We ran r²SCAN on rhombohedral YNi3B4O12 (R32) and found that its largest local spin magnetic moment μ_spin is 1.220 μ_B.